First-principles data

Calculations on Sn on the Sb site in triclinic In4P3Sb (P1, no. 1) (on 1 of 4 sublattice sites) with LDA (remark: doubtful) yield a net spin moment of the cell of 0.293 μB and a largest spin moment on one atom of 0.040 μB.